First-principles data

| crystal | space group | theory | result |
|---|---|---|---|
| BiSr2SbO6 | C2/m, #12 | PBEsol | lowest zone-center optical phonon frequency (negative if imaginary) 70.08 cm-1; ε∞ (isotropic average) 5.119; n_avg (long-wavelength limit, mean over directions) 2.263 |
| COSe | R3m, #160 | SevenNet-l3i5+D3(BJ) (machine-learned potential) | lowest zone-center optical phonon frequency (negative if imaginary) 45.10 cm-1 |
| SnAg6 | R-3m, #166 | GFN1-xTB (tight binding) | lowest zone-center optical phonon frequency (negative if imaginary) 49.96 cm-1 |
| MgIn4S3 | P2/c, #13 | PET-OMAD-S (machine-learned potential) | lowest zone-center optical phonon frequency (negative if imaginary) 11.28 cm-1 |
| Ca4BiSe2Cl | I4/mmm | MACE-MPA-0 (machine-learned potential) | lowest zone-center optical phonon frequency (negative if imaginary) 59.33 cm-1 |
| ordered SrCd0.5Zn0.5OTe | P3m1, #156 | PBEsol | lowest zone-center optical phonon frequency (negative if imaginary) 39.91 cm-1; ε∞ (isotropic average) 6.266; n_avg (long-wavelength limit, mean over directions) 2.503 |
| In2Al3PAs4 | Imm2 | PBEsol | lowest zone-center optical phonon frequency (negative if imaginary) 47.62 cm-1 |
| CoPt2Fe | Pmmm, #47 | PBEsol | lowest zone-center optical phonon frequency (negative if imaginary) 85.57 cm-1 |